Computed values

[SG4] In2Sn (space group #12): average volume per atom = 26 A^3/atom